crystal, system, theory, remark, "energy difference from the polar Pca2_1 film, E − E_film(Pca2_1) [meV per formula unit]"
antipolar Pbca phase of ZrO₂ with La substituted on 12.5% of the cation sites and 3.12% of the O sites vacant for charge compensation, "coherent with the (001) plane of the polar phase at 0% biaxial strain, in its own most stable orientation, one SQS supercell (Zr₂₈La₄O₆₂)", r2SCAN+rVV10, not checked against measurements; the polar phase is strongly distorted, 0.9
non-polar orthorhombic (Pbcn) HfO2 with In on 6.25% of the cation sites and compensating vacancies on 1.56% of the O sites, "clamped to the polar phase's (001) plane at 0% biaxial strain, in its own lowest orientation, one quasi-random Hf30In2O63 cell", PBEsol, not checked against measurements, 83.3
antipolar Pbca phase of Hf₀.₅Zr₀.₅O₂ with Ba substituted on 3.12% of the cation sites and 1.56% of the O sites vacant for charge compensation, "coherent with the (001) plane of the polar phase at +2% biaxial strain, in its own most stable orientation, one SQS supercell (Zr₁₆Hf₁₅BaO₆₃)", r2SCAN, not checked against measurements, -24.7
monoclinic P21/c Hf₀.₅Zr₀.₅O₂ with 12.5% cation-site Ga doping and 3.12% of O sites vacant for charge compensation, "coherent with the (001) plane of the polar phase at +2% biaxial strain, in its own most stable orientation, one SQS supercell (Hf₁₄Zr₁₄Ga₄O₆₂)", LDA, not checked against measurements; the polar phase is strongly distorted, -67.3
antipolar orthorhombic (Pbca) HfO2 with Mg on 6.25% of the cation sites and compensating vacancies on 3.12% of the O sites, "clamped to the polar phase's (111) plane at 0% biaxial strain, in its own lowest orientation, one quasi-random Hf30Mg2O62 cell", HSE06 on r2SCAN+rVV10 geometries, not checked against measurements, -6.0
antipolar orthorhombic (Pbca) Hf0.5Zr0.5O2 with uncompensated vacancies on 1.56% of the O sites, "clamped to the polar phase's (111) plane at +2% biaxial strain, in its own lowest orientation, one quasi-random Hf16Zr16O63 cell", LDA, not checked against measurements, -10.0
polar orthorhombic (Pca21) HfO₂ with La on 6.25% of the cation sites and compensating vacancies on 1.56% of the O sites, "coherent with the (111) plane of the polar phase at -2% biaxial strain, in its own most stable orientation, one SQS supercell (Hf₃₀La₂O₆₃)", HSE06 on r2SCAN+rVV10 geometries, not checked against measurements, -2.8
antipolar orthorhombic (Pbca) ZrO2 with Nd on 6.25% of the cation sites and compensating vacancies on 1.56% of the O sites, "clamped to the polar phase's (001) plane at -2% biaxial strain, in its own lowest orientation, one quasi-random Zr30Nd2O63 cell", LDA, not checked against measurements, -36.5